Relaxed structures from a DFT study of these cases:
- an O vacancy with added NH near the interface of amorphous Al2O3 on amorphous SiO2
- an O vacancy near the interface of amorphous Al2O3 on amorphous SiO2

They can include metastable forms and reference structures, such as a clean host or a free molecule. Learned potentials proposed many of the starting structures, and made any amorphous part.

A periodic cell (Al52HNO147Si35, charge +1, net moment 1 μB), relaxed in r2SCAN:
236
Lattice="11 0 0 0 11 0 0 0 24.3453" pbc="T T T"
Al 2.383 8.445 0.01
Al 5.366 1.033 0.108
Al 2.49 2.912 0.11
O 2.885 6.354 0.183
Si 7.128 7.43 0.236
O 4.184 8.741 0.343
O 1.025 1.975 0.366
Si 8.915 5.183 0.446
O 4.06 2.161 0.494
Al 6.014 4.817 0.58
O 2.36 10.333 0.579
Al 0.846 0.241 0.748
Al 10.514 2.842 0.872
O 9.461 1.555 1.227
O 7.666 4.376 1.177
O 6.068 6.556 1.166
Al 9.863 7.779 1.193
O 8.103 8.333 1.222
Al 3.826 10.066 1.568
O 5.158 0.213 1.718
O 2.615 3.698 1.746
O 9.55 6.072 1.696
O 1.85 8.024 1.656
Al 2.377 6.351 1.903
O 5.433 4.103 2.062
Al 4.158 2.958 2.161
O 10.901 3.591 2.435
O 0.615 10.895 2.509
Al 8.508 1.307 2.604
O 10.521 8.542 2.574
Al 7.44 9.114 2.797
Al 1.265 9.219 2.836
O 7.518 10.858 2.805
Al 5.433 6.796 2.888
Al 7.126 4.132 3.013
O 1.208 5.581 2.982
O 5.844 8.469 2.965
O 7.074 2.294 3.119
Al 10.296 5.178 3.063
O 3.686 6.479 3.146
O 3.065 9.897 3.144
Al 5.921 0.879 3.248
Al 1.52 3.723 3.17
O 4.373 1.982 3.614
O 8.739 4.424 3.754
Al 0.287 0.882 3.923
O 6.32 5.609 3.913
O 9.596 1.431 4.018
O 1.555 2.073 3.995
O 8.415 8.38 4.06
Al 10.216 7.994 4.285
O 2.799 4.082 4.38
O 10.219 6.26 4.464
O 0.984 8.572 4.472
Al 3.853 10.306 4.649
O 5.54 10.81 4.638
Al 3.003 5.777 4.704
Al 3.124 2.368 4.983
O 0.239 10.894 5.445
Al 9.375 2.41 5.482
Al 9.146 5.157 5.456
O 2.999 0.56 5.582
O 10.696 3.56 5.616
O 3.544 8.822 5.587
Al 6.171 5.918 5.73
Al 7.775 8.179 5.707
O 4.354 5.706 5.798
Al 1.869 8.367 5.928
O 7.94 6.388 5.957
O 8.29 3.644 6.142
O 1.94 6.608 6.062
O 6.037 7.717 6.117
O 7.947 9.979 6.1
Al 6.483 0.003 6.172
O 9.916 8.432 6.153
Al 9.674 10.403 6.413
O 6.502 1.655 6.481
Al 1.598 0.181 6.555
O 9.494 1.186 6.744
O 3.397 3.03 6.698
Al 4.691 8.526 6.874
O 6.043 4.611 7.071
O 10.062 5.579 7.064
Al 6.993 3.126 7.155
O 5.57 9.994 7.227
Al 10.748 3.997 7.313
Al 4.274 4.576 7.254
O 1.689 9.549 7.326
Al 10.046 7.251 7.489
O 1.231 1.447 7.704
O 1.385 4.304 7.841
Al 1.833 6 7.758
O 10.051 10.364 8.191
Al 10.505 1.199 8.332
Al 2.42 2.848 8.279
O 3.503 5.917 8.296
O 0.59 7.162 8.411
O 9.982 2.931 8.528
O 3.977 8.759 8.517
O 8.777 7.893 8.595
O 7.109 3.012 8.955
O 4.125 3.655 8.983
Al 2.423 9.418 8.998
Al 5.677 9.624 8.966
Al 8.846 9.597 9.236
O 7.298 10.407 9.248
O 8.459 5.197 9.268
Al 7.604 6.807 9.408
O 6.2 7.917 9.574
O 5.05 0.176 9.657
H 9.281 5.461 9.719
Al 8.757 3.304 9.777
Al 5.682 3.644 9.83
O 1.872 2.691 9.973
O 2.471 10.878 9.962
Al 3.658 5.367 10.124
O 10.902 0.904 10.181
N 1.693 5.462 10.236
Al 0.684 7.002 10.223
O 5.606 5.328 10.329
Al 6.661 0.755 10.36
O 1.884 8.319 10.358
O 8.406 1.482 10.56
Al 1.615 1.205 10.858
O 9.302 9.947 10.867
O 9.95 3.939 11.001
Si 9.622 0.48 11.134
O 5.875 2.445 11.133
O 3.989 6.901 11.128
O 10.232 7.278 11.069
Al 4.068 10.866 11.086
O 7.713 6.813 11.163
Al 5.823 7.036 11.246
Al 1.438 3.902 11.3
Si 2.945 8.04 11.643
O 3.329 4.142 11.684
O 3.763 9.357 11.869
O 5.948 10.97 11.85
O 3.123 1.005 12.056
O 7.715 3.907 12.092
Si 9.018 7.112 12.121
O 0.921 2.285 12.268
Si 9.282 4.276 12.45
Si 6.469 3.021 12.584
O 0.934 4.966 12.633
O 9.925 0.752 12.682
O 1.996 7.422 12.778
O 6.006 7.832 12.804
O 9.279 5.778 12.991
O 8.602 8.267 13.152
O 5.389 3.986 13.297
Si 3.759 4.076 13.266
Si 6.178 0.285 13.431
Si 10.728 1.991 13.375
O 6.928 1.745 13.464
O 9.787 3.273 13.582
Si 1.676 6.017 13.584
Si 3.301 1.142 13.693
Si 7.103 8.456 13.806
O 3.214 2.727 14.004
O 3.123 5.362 14.026
O 4.731 0.524 14.099
O 6.962 10.069 14.09
O 2.209 0.244 14.45
O 0.7 6.431 14.775
O 0.101 1.585 14.871
O 7.055 7.765 15.258
Si 1.123 0.584 15.611
Si 10.996 6.518 16.214
O 0.393 10.278 16.158
O 9.814 5.426 16.425
O 10.336 7.979 16.453
O 1.855 1.336 16.806
Si 6.884 7.858 16.859
O 5.413 7.303 17.235
O 1.162 6.277 17.29
Si 10.72 9.317 17.272
O 7.113 9.43 17.316
O 8.164 1.207 17.59
O 7.819 6.735 17.552
O 1.722 3.742 17.69
Si 8.855 5.519 17.744
O 8.193 4.024 17.94
O 3.2 8.31 17.913
O 9.482 10.025 18.002
Si 1.882 2.215 18.142
Si 7.989 10.61 18.069
Si 1.888 5.238 18.269
O 3.447 5.684 18.278
Si 4.233 7.114 18.29
O 0.703 8.947 18.483
Si 8.015 2.534 18.583
O 3.312 1.994 18.871
O 9.775 6.047 18.975
Si 2.21 8.977 18.995
O 0.757 1.683 19.207
O 6.528 2.293 19.218
O 2.638 10.495 19.238
O 7.325 10.787 19.553
O 1.146 5.239 19.719
O 9.064 2.447 19.844
O 4.745 7.281 19.838
Si 3.345 0.76 19.923
Si 6.35 0.958 20.143
O 4.854 0.384 20.221
Si 10.695 5.738 20.272
O 2.351 8.1 20.349
Si 0.807 1.365 20.817
O 9.764 4.706 21.087
Si 3.69 7.524 21.051
O 2.393 1.179 21.196
Si 9.607 3.135 21.222
O 10.965 0.087 21.321
O 10.996 6.863 21.356
O 0.098 2.595 21.581
O 6.637 1.369 21.652
O 3.402 6.201 21.915
O 4.299 8.649 22.042
O 9.875 8.96 22.165
O 8.598 2.844 22.448
Si 0.002 7.87 22.598
Si 10.08 10.501 22.563
O 8.657 0.233 22.752
Si 7.721 1.539 22.818
O 1.5 8.394 22.903
O 2.493 4.08 23.23
Si 3.442 5.369 23.294
Si 5.059 9.172 23.331
O 5.14 10.744 23.358
O 6.466 8.376 23.497
O 4.968 4.905 23.603
O 8.015 6.241 23.894
O 10.511 7.309 24.041
O 10.791 10.491 24.004
O 6.886 1.784 24.181
O 10.019 4.205 24.248

A periodic cell (Al52HNO147Si35, charge +2), relaxed in r2SCAN:
236
Lattice="11 0 0 0 11 0 0 0 24.3453" pbc="T T T"
Al 2.349 8.473 0.018
Al 5.373 1.049 0.09
Al 2.466 2.895 0.116
O 2.879 6.342 0.227
Si 7.099 7.437 0.265
O 4.146 8.775 0.347
O 0.988 1.974 0.365
O 4.05 2.158 0.493
Si 8.887 5.192 0.479
Al 5.994 4.83 0.605
O 2.303 10.355 0.588
Al 0.773 0.25 0.769
Al 10.491 2.851 0.892
O 7.642 4.385 1.22
O 6.042 6.567 1.207
Al 9.858 7.782 1.192
O 8.093 8.334 1.24
O 9.474 1.537 1.264
Al 3.786 10.118 1.548
O 5.157 0.222 1.708
O 9.526 6.081 1.73
O 1.83 8.04 1.665
O 2.587 3.664 1.762
Al 2.362 6.376 1.932
O 5.406 4.106 2.085
Al 4.14 2.946 2.16
O 10.874 3.599 2.464
O 0.586 10.912 2.54
Al 8.496 1.303 2.628
O 10.508 8.537 2.586
Al 7.452 9.106 2.818
Al 1.249 9.239 2.837
O 7.513 10.852 2.831
Al 5.417 6.799 2.93
Al 7.086 4.126 3.038
O 1.188 5.592 3.002
O 5.87 8.453 3.041
O 7.057 2.289 3.131
Al 10.273 5.184 3.092
O 3.052 9.924 3.137
Al 5.909 0.871 3.246
Al 1.506 3.739 3.181
O 3.664 6.508 3.198
O 4.348 1.97 3.618
O 8.697 4.431 3.796
Al 0.262 0.902 3.948
O 1.519 2.103 4.042
O 6.254 5.584 3.98
O 9.566 1.44 4.06
O 8.43 8.376 4.093
Al 10.223 7.991 4.301
O 2.806 4.103 4.383
O 10.208 6.253 4.521
O 0.982 8.584 4.472
Al 3.835 10.326 4.644
O 5.528 10.807 4.642
Al 2.995 5.789 4.74
Al 3.106 2.381 4.982
Al 9.326 2.421 5.514
Al 9.103 5.153 5.473
O 0.227 10.907 5.473
O 2.987 0.574 5.597
O 10.637 3.602 5.636
O 3.524 8.846 5.597
Al 7.734 8.17 5.707
Al 6.122 5.912 5.785
O 4.28 5.759 5.936
Al 1.849 8.401 5.936
O 7.908 6.387 6
O 1.893 6.638 6.096
O 6.009 7.72 6.13
O 7.957 9.961 6.125
O 8.27 3.66 6.229
O 9.978 8.441 6.192
Al 6.491 10.993 6.157
O 6.525 1.647 6.447
Al 9.679 10.409 6.44
Al 1.587 0.204 6.57
O 3.337 3.053 6.691
O 9.487 1.204 6.786
Al 4.681 8.56 6.872
O 5.991 4.583 7.101
Al 6.944 3.102 7.19
O 9.969 5.57 7.184
O 5.578 10.008 7.232
Al 10.726 3.981 7.33
Al 4.229 4.555 7.334
O 1.69 9.569 7.353
Al 10.077 7.285 7.527
O 1.204 1.469 7.723
Al 1.8 5.995 7.747
O 1.336 4.313 7.88
O 10.069 10.382 8.226
Al 2.402 2.848 8.274
H 8.823 5.223 8.296
Al 10.485 1.213 8.366
O 3.357 5.84 8.511
O 0.596 7.117 8.493
O 4 8.762 8.534
O 9.959 2.962 8.594
O 8.826 7.911 8.649
O 7.051 2.931 8.999
O 4.107 3.541 8.954
Al 2.463 9.471 9
Al 5.71 9.652 8.97
O 8.326 5.18 9.152
O 7.327 10.456 9.222
Al 8.857 9.625 9.264
Al 7.656 6.824 9.453
O 5.085 0.24 9.61
O 6.255 7.952 9.613
Al 8.703 3.359 9.82
Al 5.613 3.648 9.851
O 2.514 10.957 9.926
O 1.773 2.744 9.966
O 10.922 0.916 10.234
Al 6.696 0.836 10.293
O 5.572 5.342 10.336
Al 3.608 5.382 10.32
Al 0.64 7.129 10.29
O 1.898 8.395 10.383
O 8.443 1.535 10.584
N 1.558 5.567 10.707
Al 1.647 1.232 10.866
O 9.274 9.987 10.903
O 10.057 3.969 11.043
Al 0.941 3.814 11.117
Al 4.13 10.974 11.052
Si 9.625 0.507 11.173
O 5.863 2.467 11.16
O 7.732 6.75 11.199
O 3.99 6.963 11.172
Al 5.829 7.048 11.236
O 10.239 7.437 11.176
O 3.522 4.14 11.643
Si 2.997 8.158 11.645
O 5.999 0.027 11.803
O 3.838 9.458 11.809
O 3.122 1.072 12.029
O 7.777 3.881 11.957
O 1.16 5.303 12.225
Si 9.009 7.149 12.16
O 0.878 2.367 12.297
Si 9.274 4.302 12.472
Si 6.513 3.029 12.569
O 9.918 0.78 12.727
O 5.993 7.853 12.784
O 2.112 7.637 12.891
O 9.33 5.791 12.996
Si 3.863 4.093 13.211
O 8.569 8.269 13.201
O 5.5 4.013 13.343
Si 6.217 0.319 13.391
O 7.01 1.764 13.439
Si 10.716 2.005 13.431
Si 1.839 6.173 13.528
O 9.806 3.325 13.606
Si 3.328 1.203 13.67
Si 7.058 8.471 13.82
O 3.198 5.401 13.933
O 4.765 0.592 14.037
O 3.261 2.788 13.978
O 6.944 10.088 14.079
O 2.224 0.303 14.401
O 0.705 6.225 14.628
O 0.123 1.616 14.912
O 6.973 7.763 15.252
Si 1.158 0.577 15.604
Si 0.062 6.417 16.124
O 0.432 10.245 16.078
O 10.47 7.91 16.315
O 9.866 5.358 16.367
O 1.908 1.28 16.81
Si 6.897 7.819 16.865
O 1.262 6.17 17.152
Si 10.778 9.248 17.18
O 5.468 7.215 17.299
O 7.12 9.388 17.316
O 7.898 6.702 17.463
O 8.237 1.149 17.556
O 1.719 3.668 17.715
Si 8.907 5.47 17.693
O 8.25 3.975 17.896
O 3.235 8.217 17.908
O 9.512 9.92 17.894
Si 8.042 10.556 18.039
Si 1.911 2.143 18.163
Si 1.929 5.179 18.233
O 3.493 5.597 18.268
Si 4.265 7.032 18.323
O 0.752 8.894 18.401
Si 8.072 2.482 18.545
O 3.343 1.95 18.888
O 9.823 6.02 18.916
Si 2.244 8.926 18.963
O 0.79 1.569 19.207
O 6.578 2.236 19.161
O 2.697 10.44 19.18
O 7.404 10.749 19.533
O 1.183 5.273 19.672
O 9.114 2.398 19.809
Si 3.394 0.689 19.91
O 4.733 7.216 19.879
Si 6.402 0.913 20.105
O 4.912 0.318 20.18
Si 10.721 5.722 20.236
O 2.346 8.088 20.343
Si 0.846 1.291 20.827
O 9.805 4.662 21.027
Si 3.669 7.507 21.074
O 2.433 1.074 21.189
Si 9.665 3.091 21.183
O 10.986 6.837 21.341
O 10.978 0.054 21.384
O 0.165 2.569 21.537
O 6.67 1.358 21.609
O 3.363 6.204 21.957
O 4.282 8.648 22.045
O 9.853 8.921 22.174
O 8.668 2.791 22.418
Si 10.982 7.828 22.598
Si 10.058 10.456 22.595
O 8.637 0.19 22.77
Si 7.737 1.524 22.791
O 1.474 8.37 22.912
O 2.472 4.078 23.253
Si 3.421 5.366 23.328
Si 5.035 9.184 23.334
O 5.123 10.756 23.349
O 6.435 8.383 23.529
O 4.952 4.906 23.627
O 7.974 6.237 23.927
O 10.488 7.264 24.044
O 6.89 1.8 24.144
O 10.735 10.424 24.058
O 9.978 4.205 24.273

A periodic cell (Al52HNO147Si35, charge +2), relaxed in r2SCAN:
236
Lattice="11 0 0 0 11 0 0 0 24.3453" pbc="T T T"
Al 2.383 8.421 0.015
Al 5.384 1.016 0.089
Al 2.511 2.902 0.102
O 2.894 6.353 0.192
Si 7.13 7.436 0.238
O 1.046 1.962 0.347
O 4.182 8.74 0.33
Si 8.912 5.177 0.417
O 4.101 2.173 0.475
Al 6.027 4.84 0.585
O 2.343 10.316 0.577
Al 0.828 0.23 0.74
Al 10.53 2.83 0.833
O 9.494 1.528 1.192
O 7.674 4.364 1.167
O 6.085 6.566 1.194
Al 9.87 7.776 1.19
O 8.109 8.327 1.229
Al 3.813 10.064 1.554
O 5.153 0.202 1.704
O 2.655 3.708 1.733
O 9.539 6.062 1.668
O 1.877 8.017 1.679
Al 2.405 6.343 1.914
Al 4.198 2.965 2.13
O 5.455 4.141 2.091
O 10.918 3.562 2.407
O 0.606 10.887 2.506
Al 8.521 1.27 2.554
O 10.529 8.533 2.575
Al 7.441 9.099 2.809
Al 1.263 9.221 2.837
O 7.509 10.842 2.772
O 1.207 5.561 2.938
Al 5.464 6.79 2.922
Al 7.145 4.113 3.001
Al 10.333 5.169 2.991
O 5.843 8.467 3.005
O 7.102 2.279 3.096
Al 1.544 3.714 3.144
O 3.075 9.905 3.146
Al 5.944 0.865 3.218
O 3.713 6.464 3.182
O 4.426 1.999 3.587
O 8.766 4.383 3.748
Al 0.314 0.914 3.904
O 1.661 2.029 3.872
O 9.582 1.361 3.987
O 6.368 5.62 3.989
O 8.414 8.392 4.085
Al 10.215 8.01 4.299
O 2.795 4.099 4.4
O 10.19 6.275 4.353
O 0.978 8.6 4.494
Al 3.881 10.317 4.637
Al 3.068 5.777 4.744
O 5.563 10.866 4.668
Al 3.172 2.358 4.909
Al 9.389 2.366 5.424
Al 9.148 5.208 5.361
O 10.895 3.24 5.468
O 0.247 10.934 5.46
O 3.015 0.566 5.579
O 3.575 8.838 5.592
Al 6.226 5.969 5.796
Al 7.9 8.246 5.782
O 4.374 5.783 5.916
Al 1.89 8.372 5.926
O 8.053 6.417 6.101
O 1.984 6.62 6.064
O 7.984 10.06 6.11
Al 6.514 0.065 6.2
O 8.437 3.679 6.172
O 6.13 7.755 6.163
O 9.854 8.368 6.192
Al 9.711 10.407 6.432
Al 1.615 0.176 6.547
O 6.58 1.704 6.603
O 3.535 3.012 6.609
O 9.487 1.23 6.78
O 10.364 5.472 6.753
Al 4.749 8.572 6.857
Al 10.945 3.877 7.052
O 6.08 4.629 7.083
Al 7.105 3.199 7.184
Al 4.31 4.576 7.293
O 1.707 9.543 7.332
O 5.613 10.034 7.255
Al 9.761 6.909 7.571
O 1.302 1.45 7.728
O 1.512 4.205 7.744
Al 1.732 5.951 7.69
Al 2.591 2.782 8.118
O 10.137 10.447 8.201
Al 10.489 1.245 8.316
O 10.207 3.069 8.507
O 3.325 5.802 8.502
O 0.457 6.972 8.459
O 8.761 8.106 8.545
O 4.011 8.759 8.511
O 8.727 5.671 8.796
O 4.187 3.482 8.944
O 7.333 3.31 8.999
Al 2.459 9.441 8.979
Al 5.715 9.63 8.99
Al 8.926 9.703 9.24
O 7.325 10.399 9.334
Al 8.968 4.024 9.406
Al 7.742 6.987 9.431
H 0.773 2.896 9.511
O 6.214 7.919 9.637
O 5.075 0.187 9.671
Al 5.755 3.643 9.827
O 1.68 2.763 9.903
O 2.455 10.94 9.926
O 10.845 1.013 10.219
Al 0.557 7.088 10.216
Al 3.62 5.405 10.287
O 1.862 8.336 10.328
O 5.481 5.272 10.423
Al 6.68 0.688 10.482
N 1.534 5.585 10.709
Al 1.537 1.134 10.894
O 8.293 1.307 10.885
O 9.476 9.912 10.862
O 9.798 4.102 10.958
O 5.886 2.439 11.127
Al 4.074 10.941 11.08
Si 9.605 0.451 11.225
O 7.719 6.692 11.168
O 3.961 6.932 11.194
Al 5.83 6.997 11.239
O 10.202 7.402 11.163
Al 1.463 3.852 11.4
Si 2.933 8.117 11.62
O 3.26 4.019 11.706
O 3.747 9.427 11.799
O 5.819 10.982 11.922
O 3.034 1.037 12.049
Si 8.988 7.117 12.159
O 0.896 2.395 12.276
O 7.575 4.008 12.279
O 1.066 5.386 12.254
Si 9.144 4.315 12.431
Si 6.419 2.976 12.618
O 10.111 0.676 12.745
O 5.965 7.791 12.798
O 2.089 7.659 12.915
O 9.309 5.792 13.026
O 8.518 8.283 13.148
O 5.291 3.882 13.348
Si 3.698 4.003 13.307
Si 10.713 2.017 13.418
Si 6.076 0.27 13.501
O 6.852 1.711 13.527
O 9.773 3.298 13.491
Si 1.759 6.226 13.567
Si 3.191 1.12 13.713
Si 7.029 8.428 13.827
O 3.063 2.707 14.045
O 3.071 5.353 13.959
O 4.615 0.53 14.145
O 6.842 10.034 14.134
O 2.055 0.216 14.382
O 0.637 6.302 14.667
O 0.11 1.726 14.929
O 7.016 7.715 15.261
Si 1.049 0.595 15.618
O 0.238 10.33 16.128
Si 10.992 6.452 16.166
O 9.804 5.382 16.389
O 10.402 7.941 16.37
O 1.901 1.253 16.785
Si 6.867 7.802 16.869
O 1.202 6.184 17.177
O 5.412 7.21 17.237
Si 10.697 9.277 17.24
O 7.074 9.377 17.321
O 7.833 6.69 17.531
O 8.192 1.128 17.587
O 1.716 3.667 17.656
Si 8.861 5.468 17.729
O 8.225 3.964 17.922
O 3.198 8.224 17.88
O 9.441 9.885 18.019
Si 1.902 2.146 18.124
Si 7.976 10.539 18.082
Si 1.89 5.168 18.223
O 3.449 5.604 18.251
Si 4.228 7.036 18.287
O 0.736 8.937 18.407
Si 8.039 2.47 18.569
O 3.328 1.955 18.861
O 9.797 6.021 18.937
Si 2.233 8.939 18.954
O 0.77 1.595 19.167
O 6.546 2.242 19.189
O 2.701 10.447 19.171
O 7.326 10.738 19.564
O 1.143 5.21 19.663
O 9.083 2.382 19.83
O 4.725 7.224 19.832
Si 3.367 0.709 19.905
Si 6.365 0.927 20.145
O 4.872 0.355 20.235
Si 10.699 5.697 20.249
O 2.346 8.089 20.327
Si 0.816 1.316 20.788
O 9.749 4.66 21.037
Si 3.678 7.507 21.046
O 2.395 1.097 21.167
Si 9.64 3.085 21.196
O 10.934 0.078 21.31
O 0.015 6.796 21.356
O 0.156 2.593 21.516
O 6.662 1.375 21.641
O 3.388 6.193 21.92
O 4.31 8.634 22.019
O 9.903 8.915 22.128
O 8.68 2.756 22.451
Si 10.073 10.454 22.549
Si 0.019 7.825 22.586
O 8.629 0.141 22.746
Si 7.748 1.486 22.814
O 1.516 8.35 22.898
O 2.499 4.076 23.23
Si 3.443 5.367 23.299
Si 5.055 9.166 23.315
O 5.13 10.739 23.334
O 6.464 8.378 23.501
O 4.972 4.914 23.618
O 7.992 6.231 23.884
O 10.51 7.294 24.035
O 10.79 10.459 23.987
O 6.919 1.74 24.18
O 10.021 4.2 24.225

A periodic cell (Al52HNO147Si35, charge +3, net moment 1 μB), relaxed in r2SCAN:
236
Lattice="11 0 0 0 11 0 0 0 24.3453" pbc="T T T"
Al 2.387 8.428 0.033
Al 5.357 1.045 0.106
Al 2.459 2.905 0.124
O 2.867 6.364 0.217
Si 7.087 7.426 0.271
O 0.986 1.968 0.368
O 4.176 8.763 0.362
O 4.038 2.161 0.495
Si 8.857 5.167 0.472
Al 5.967 4.825 0.612
O 2.333 10.334 0.585
Al 0.823 0.236 0.771
Al 10.481 2.835 0.882
O 7.617 4.37 1.215
O 6.027 6.559 1.209
Al 9.829 7.776 1.212
O 9.432 1.548 1.263
O 8.074 8.324 1.252
Al 3.802 10.091 1.576
O 5.15 0.226 1.718
O 9.526 6.064 1.698
O 1.83 8.03 1.673
O 2.575 3.671 1.766
Al 2.352 6.361 1.939
O 5.386 4.105 2.093
Al 4.124 2.942 2.172
O 10.853 3.581 2.453
O 0.588 10.9 2.532
Al 8.479 1.299 2.649
O 10.506 8.525 2.591
Al 7.428 9.102 2.836
O 7.5 10.849 2.838
O 1.139 5.571 2.948
Al 5.402 6.794 2.94
Al 1.248 9.224 2.852
Al 7.066 4.123 3.046
O 5.839 8.455 3.026
O 7.045 2.29 3.14
Al 10.259 5.18 3.077
Al 1.488 3.731 3.187
O 3.646 6.489 3.208
O 3.045 9.911 3.152
Al 5.894 0.874 3.266
O 4.337 1.973 3.627
O 8.689 4.441 3.776
Al 0.262 0.884 3.952
O 1.511 2.095 4.032
O 6.249 5.581 3.982
O 9.568 1.435 4.059
O 8.417 8.358 4.092
Al 10.215 7.983 4.312
O 2.775 4.108 4.389
O 10.207 6.24 4.509
O 0.977 8.567 4.483
O 5.52 10.799 4.648
Al 3.83 10.313 4.662
Al 3.018 5.78 4.775
Al 3.094 2.376 4.992
Al 9.326 2.398 5.529
Al 9.116 5.132 5.48
O 0.222 10.891 5.472
O 2.974 0.566 5.595
O 10.626 3.598 5.632
O 3.531 8.826 5.603
Al 7.755 8.157 5.726
Al 6.14 5.901 5.8
Al 1.856 8.386 5.946
O 4.301 5.747 5.95
O 7.92 6.368 5.997
O 1.905 6.622 6.1
O 6.025 7.709 6.139
O 7.96 9.955 6.119
O 8.261 3.644 6.208
O 9.956 8.418 6.192
Al 6.492 10.982 6.163
O 6.533 1.637 6.435
Al 9.677 10.398 6.452
Al 1.58 0.191 6.578
O 3.34 3.047 6.687
O 9.491 1.189 6.796
Al 4.691 8.543 6.882
O 6.004 4.572 7.112
Al 6.949 3.086 7.194
O 9.977 5.556 7.181
O 5.579 9.997 7.234
Al 10.735 3.966 7.335
Al 4.242 4.54 7.349
O 1.692 9.556 7.355
Al 10.078 7.268 7.539
O 1.204 1.462 7.723
Al 1.807 5.982 7.757
O 1.345 4.3 7.877
O 10.076 10.365 8.231
Al 2.412 2.834 8.279
H 8.82 5.206 8.299
Al 10.49 1.202 8.381
O 3.365 5.824 8.517
O 0.602 7.107 8.493
O 4.004 8.752 8.538
O 9.959 2.952 8.593
O 8.825 7.899 8.65
O 4.118 3.516 8.948
O 7.056 2.912 9.002
Al 2.47 9.466 9.005
Al 5.718 9.647 8.975
O 8.326 5.167 9.155
O 7.336 10.451 9.218
Al 8.861 9.612 9.273
Al 7.655 6.812 9.457
O 5.094 0.237 9.607
O 6.26 7.947 9.615
Al 8.708 3.349 9.83
Al 5.618 3.64 9.853
O 2.522 10.956 9.924
O 1.777 2.738 9.967
O 10.928 0.905 10.24
Al 6.705 0.835 10.288
O 5.573 5.337 10.333
Al 3.614 5.385 10.33
Al 0.646 7.125 10.293
O 1.903 8.393 10.386
O 8.452 1.528 10.587
N 1.565 5.566 10.709
Al 1.655 1.227 10.87
O 9.277 9.979 10.911
O 10.07 3.964 11.044
Al 0.953 3.811 11.121
Al 4.141 10.975 11.051
Si 9.631 0.497 11.18
O 5.868 2.465 11.163
O 7.733 6.742 11.204
O 3.996 6.963 11.178
Al 5.833 7.048 11.239
O 10.239 7.43 11.17
O 3.524 4.138 11.646
Si 3.003 8.16 11.648
O 6.012 0.026 11.801
O 3.845 9.46 11.808
O 7.788 3.877 11.946
O 3.133 1.072 12.029
O 1.166 5.304 12.226
Si 9.014 7.142 12.159
O 0.887 2.363 12.301
Si 9.284 4.298 12.47
Si 6.522 3.031 12.567
O 9.926 0.773 12.733
O 5.999 7.862 12.782
O 2.119 7.64 12.895
O 9.338 5.787 12.998
Si 3.873 4.093 13.213
O 8.579 8.265 13.202
O 5.511 4.02 13.34
Si 6.23 0.322 13.387
O 7.02 1.768 13.44
Si 10.722 2.002 13.43
Si 1.848 6.174 13.524
O 9.811 3.322 13.607
Si 3.344 1.205 13.667
Si 7.068 8.48 13.809
O 3.203 5.399 13.937
O 4.778 0.589 14.037
O 3.277 2.788 13.983
O 6.962 10.094 14.078
O 2.24 0.305 14.404
O 0.712 6.234 14.627
O 0.128 1.615 14.915
O 6.977 7.771 15.246
Si 1.172 0.583 15.596
Si 0.064 6.434 16.111
O 0.46 10.246 16.085
O 10.459 7.921 16.317
O 9.872 5.37 16.369
O 1.911 1.29 16.811
Si 6.902 7.839 16.85
O 1.258 6.204 17.154
Si 10.783 9.258 17.172
O 5.473 7.249 17.306
O 7.129 9.406 17.307
O 8.227 1.167 17.545
O 7.895 6.72 17.464
O 1.738 3.698 17.697
Si 8.9 5.484 17.677
O 8.233 3.993 17.88
O 3.236 8.241 17.919
O 9.524 9.95 17.887
Si 8.049 10.569 18.024
Si 1.926 2.175 18.141
Si 1.938 5.208 18.216
O 3.501 5.625 18.265
Si 4.273 7.057 18.329
O 0.741 8.893 18.41
Si 8.063 2.502 18.521
O 3.35 1.968 18.883
O 9.799 6.013 18.927
Si 2.234 8.941 18.968
O 0.793 1.637 19.202
O 6.577 2.247 19.16
O 2.667 10.463 19.184
O 7.413 10.762 19.524
O 1.192 5.299 19.661
O 9.11 2.434 19.788
Si 3.392 0.705 19.898
O 4.733 7.238 19.887
Si 6.396 0.909 20.084
O 4.907 0.313 20.162
Si 10.734 5.744 20.22
O 2.344 8.111 20.353
Si 0.857 1.323 20.804
O 9.849 4.674 21.042
Si 3.667 7.518 21.08
O 2.432 1.098 21.182
Si 9.645 3.108 21.169
O 10.96 0.09 21.348
O 10.974 6.869 21.326
O 6.65 1.37 21.592
O 0.129 2.554 21.565
O 3.348 6.208 21.949
O 4.271 8.65 22.066
O 9.888 8.971 22.137
O 8.615 2.825 22.38
Si 10.996 7.852 22.587
Si 10.067 10.511 22.588
O 8.641 0.23 22.748
Si 7.707 1.544 22.782
O 1.484 8.361 22.93
O 2.445 4.09 23.26
Si 3.406 5.371 23.322
Si 5.049 9.181 23.344
O 5.151 10.754 23.351
O 6.447 8.373 23.518
O 4.931 4.904 23.628
O 7.962 6.227 23.925
O 10.431 7.338 24.017
O 10.754 10.477 24.031
O 6.869 1.812 24.133
O 9.948 4.179 24.253
